| Crystal | Symmetry | System | Functional | Remark | Result | experiment |
|---|---|---|---|---|---|---|
| orthorhombic NiAu2CuSn2 | No. 71 | +2.25% uniaxial strain along [001], other dimensions held | OFR2 | - | DOS near EF (about ±0.2 eV) 0.447 states/eV per atom | - |
| orthorhombic Cs2PdPt2Se4 | No. 69 | - | v2-sregTM | - | directional harmonic mean hole mass ⟨1/mh*⟩⁻¹ 1.036 m₀ | - |
| ScAlPAs | R3m | -1% biaxial strain in the (11-20) plane | DFT-LDA | - | average volume per atom 23.3 Å3/atom | - |
| TiCuAu | I4mm | - | HSE06 hybrid DFT | - | DOS near EF (about ±0.2 eV) 0.277 states/eV per atom; spin polarisation in the vicinity of the Fermi level 35.58 %; highest spin magnetic moment among all atomic sites 0.535 Bohr magnetons | - |
| trigonal NaSnAs | No. 156 | - | DFT-LDA | - | lowest q = 0 optical phonon frequency ν_opt (minus sign if imaginary) 103.0 cm-1 | - |
| orthorhombic AuNCO | No. 63 | - | HSE06 hybrid DFT | - | theoretical smallest direct gap 2.268 eV | - |
| orthorhombic Pb3Si | No. 51 | - | DFT (PBEsol) | - | DOS near EF (about ±0.2 eV) 0.276 states/eV per atom | - |
| tetragonal Be2PAt | No. 122 | - | TASK | - | effective mass of electrons 0.36 m₀ | - |
| RbHgInF6 | P312 | - | r2SCAN meta-GGA | doubtful | directional harmonic mean hole mass ⟨1/mh*⟩⁻¹ 7.647 m₀ | - |
| ScGaAl2N4 | Pm | at 8 GPa | HSE06+BSE | - | index of refraction at 589 nm (excitons included) 2.380 | - |
| rock-salt ZnTe | Fm-3m | - | HISS | - | theoretical energy gap 0.00 eV | ZnTe (cubic, F-43m): band gap = 2.2 eV (298 K) |
| rhombohedral Ga4BP4Sb | No. 160 | at 9 GPa | rev-vdW-DF2 | - | DOS near EF (about ±0.2 eV) 0.113 states/eV per atom | - |